First-principles data

| formula | space group | functional | result |
|---|---|---|---|
| AgCo4Nb | F-43m | DFT (PBEsol) | polycrystalline shear modulus in the Voigt-Reuss-Hill approximation 96.49 GPa; VRH-averaged elastic modulus E 251.6 GPa; C11 327.8 GPa; C12 156.9 GPa; C44 104.7 GPa; Poisson's ratio (Hill) 0.304 |
| F2O3Sr2Ti | P4/nmm | SevenNet-l3i5 (machine-learned potential) | polycrystalline shear modulus in the Voigt-Reuss-Hill approximation 35.06 GPa; VRH-averaged elastic modulus E 93.05 GPa; C11 154.2 GPa; C12 62.96 GPa; C13 69.20 GPa; C33 106.4 GPa |
| Ag8Ni | I4/mmm | PET-OMat-S (machine-learned potential) | polycrystalline shear modulus in the Voigt-Reuss-Hill approximation 24.36 GPa; VRH-averaged elastic modulus E 67.39 GPa; C11 137.2 GPa; C12 63.02 GPa; C13 88.82 GPa; C33 111.4 GPa |
| tetragonal zircon bismuth vanadate | I4_1/amd | HSE06 hybrid DFT | polycrystalline shear modulus in the Voigt-Reuss-Hill approximation 39.50 GPa; VRH-averaged elastic modulus E 107.2 GPa; C11 200.6 GPa; C12 47.38 GPa; C13 92.10 GPa; C33 296.0 GPa |
| CoH6LiNa2 | P-3m1 | DFT (PBEsol) | polycrystalline shear modulus in the Voigt-Reuss-Hill approximation 16.05 GPa; VRH-averaged elastic modulus E 38.62 GPa; C11 56.51 GPa; C12 11.77 GPa; C13 -2.97 GPa |
| barium bismuth oxyborate | C2/m | MACE-MPA-0 (machine-learned potential) | polycrystalline shear modulus in the Voigt-Reuss-Hill approximation 18.04 GPa; VRH-averaged elastic modulus E 47.31 GPa; Poisson's ratio (Hill) 0.311; aggregate compressional wave velocity VP 3.267 km/s; transverse elastic wave velocity in the polycrystal 1.709 km/s; θD from the mean sound velocity 225.1 K |
| Al3As6GaIn4N2 | Cm | PET-OMat-S (machine-learned potential) | polycrystalline shear modulus in the Voigt-Reuss-Hill approximation 35.61 GPa; VRH-averaged elastic modulus E 90.58 GPa; highest Gamma-point phonon wavenumber of the calculated cell 621.5 cm⁻¹; mixing energy relative to In2Al2NAs3 and In2Ga2NAs3 in the Pmm2 structure 0.470 meV/atom; Poisson's ratio (Hill) 0.272; aggregate compressional wave velocity VP 4.754 km/s |
| AgBr6Cs2Cu | I4/mmm | DFT (PBEsol) | polycrystalline shear modulus in the Voigt-Reuss-Hill approximation 8.78 GPa; VRH-averaged elastic modulus E 22.27 GPa; C11 38.28 GPa; C12 20.33 GPa |